Calculated properties

AgGaP2S6 (space group #61) was studied in r²SCAN+rVV10, where its a-axis hole mass m_h,a equals 2.9 mₑ, its hole effective mass along b equals 13 mₑ and its m_h* along c equals 22 mₑ.
HgGeI4 (space group #12) was studied in r²SCAN+rVV10, where its hole effective mass along b equals 0.50 mₑ, its effective hole mass along a direction 5° from the a axis equals 0.95 mₑ and its hole mass 5° off the ab-plane normal equals 3.7 mₑ.
Within DFT-r2SCAN, Na3Sc3TiS8 (space group #166) is found to have an ab-plane hole mass of 0.45 mₑ and a m_h* along c of 13 mₑ.
Within DFT-r2SCAN, HoBi2O4I (space group #123) is found to have an ab-plane hole mass of 0.50 mₑ.
Mo(SO4)2 (space group #2) was studied in r²SCAN+U+rVV10, where its effective hole mass along a direction 2° from the a axis equals 0.96 mₑ and its valence-band hole effective mass at an angle of 11° to c equals 4.7 mₑ.
Within r²SCAN+U+rVV10, CuMn5Br12 (space group #12) is found to have a hole effective mass along b of 3.5 mₑ, an effective hole mass along a direction 5° from the a axis of 6.4 mₑ and a hole mass 5° off the ab-plane normal of 15 mₑ.
Within r²SCAN+rVV10, CsErSnI6 (space group #149) is found to have an ab-plane hole mass of 4.0 mₑ and a m_h* along c of 6.2 mₑ.
Within DFT-r2SCAN, Y6UO12 (space group #148) is found to have an ab-plane hole mass of 3.5 mₑ and a m_h* along c of 9.1 mₑ.
Within DFT-r2SCAN, Cs2RbGaO3 (space group C2/m) is found to have a hole mass 7° off the ab-plane normal of 12 mₑ, an effective hole mass along a direction 7° from the a axis of 23 mₑ and a hole effective mass along b of 27 mₑ.
Within DFT-r2SCAN, Ca2ZnSnO5 (space group #36) is found to have an a-axis hole mass m_h,a of 1.6 mₑ, a m_h* along c of 4.6 mₑ and a hole effective mass along b of 18 mₑ.
Within DFT-r2SCAN, BaTm2O4 (space group #62) is found to have a m_h* along c of 2.0 mₑ, a hole effective mass along b of 2.2 mₑ and an a-axis hole mass m_h,a of 5.9 mₑ.
Within r²SCAN+rVV10, SrGe3Se4 (space group #6) is found to have an a-axis hole mass m_h,a of 0.32 mₑ, a hole effective mass along b of 0.65 mₑ and a m_h* along c of 1.5 mₑ.
Within r²SCAN+rVV10, RbZnAlAs2 (space group #67) is found to have an a-axis hole mass m_h,a of 0.39 mₑ and a m_h* along c of 1.5 mₑ.
ScMoO4Cl (space group #12) was studied in DFT-r2SCAN, where its hole effective mass along b equals 3.6 mₑ, its hole effective mass m_h* at 20° from the (100) normal equals 25 mₑ and its valence-band hole effective mass at an angle of 20° to c equals 30 mₑ.
NaPb2InCl6 (space group #146) was studied in r²SCAN+rVV10, where its ab-plane hole mass equals 4.6 mₑ and its m_h* along c equals 2.0 mₑ.
Ba5Y8Mn4O21 (space group I4/m) was studied in r²SCAN+U, where its ab-plane hole mass equals 45 mₑ and its m_h* along c equals 24 mₑ.
Within r²SCAN+rVV10, Cs4CdSb2 (space group R-3m) is found to have an ab-plane hole mass of 1.6 mₑ and a m_h* along c of 1.7 mₑ.
Within r²SCAN+rVV10, C15H18N4O2 (space group #2) is found to have a hole mass along an axis tilted 8° from [011] of 31 mₑ.
Within r²SCAN+rVV10, C17H14BrNO4 (space group #2) is found to have a hole effective mass along [10−1] of 4.0 mₑ and a hole mass m_h at 15° off the b-axis of 25 mₑ.
Within DFT-r2SCAN, Ag2V3PoS6 (space group #189) is found to have an ab-plane hole mass of 0.84 mₑ and a m_h* along c of 2.1 mₑ.
Within r²SCAN+rVV10, HfS3 (space group Cmcm) is found to have a m_h* along c of 0.76 mₑ, an a-axis hole mass m_h,a of 1.2 mₑ and a hole effective mass along b of 4.4 mₑ.
Within r²SCAN+rVV10, C7H8O (space group #4) is found to have a hole effective mass along b of 0.96 mₑ and an effective hole mass along a direction 2° from the a axis of 14 mₑ.
RbTb2Ag3Te5 (space group #63) was studied in r²SCAN+rVV10, where its a-axis hole mass m_h,a equals 0.17 mₑ, its m_h* along c equals 0.58 mₑ and its hole effective mass along b equals 1.6 mₑ.
CaAg(CO3)2 (space group #15) was studied in DFT-r2SCAN, where its hole mass 4° off the ab-plane normal equals 1.3 mₑ, its effective hole mass along a direction 4° from the a axis equals 3.2 mₑ and its hole effective mass along b equals 4.6 mₑ.
Within DFT-r2SCAN, Li4Y3BiSe8 (space group #166) is found to have an ab-plane hole mass of 0.63 mₑ and a m_h* along c of 1.1 mₑ.
VBrCl3 (space group #11) was studied in r²SCAN+U+rVV10, where its hole effective mass along b equals 3.7 mₑ, its hole mass along an axis tilted 11° from [101] equals 4.6 mₑ and its hole effective mass m_h* at 25° from the (100) normal equals 9.0 mₑ.
Within r²SCAN+U, AgCoPaO4 (space group #74) is found to have a m_h* along c of 3.0 mₑ, a hole effective mass along b of 8.6 mₑ and an a-axis hole mass m_h,a of 9.0 mₑ.
CaMgSe2 (space group #166) was studied in DFT-r2SCAN, where its ab-plane hole mass equals 1.2 mₑ and its m_h* along c equals 0.35 mₑ.
Within DFT-r2SCAN, gallia (space group #160) is found to have an ab-plane hole mass of 3.0 mₑ and a m_h* along c of 0.60 mₑ.
C16H8F4I2N2O2 (space group #2) was studied in r²SCAN+rVV10, where its hole effective mass m_h* at 6° from the (100) normal equals 1.1 mₑ, its hole effective mass m_h* at 18° from the b* axis equals 3.6 mₑ and its valence-band hole effective mass at an angle of 11° to c equals 18 mₑ.
Within DFT-r2SCAN, Cd2ZrSnO6 (space group #146) is found to have an ab-plane hole mass of 2.5 mₑ and a m_h* along c of 3.3 mₑ.
CsBaPO4 (space group #11) was studied in DFT-r2SCAN, where its hole effective mass along b equals 4.9 mₑ and its hole mass along an axis tilted 4° from [101] equals 20 mₑ.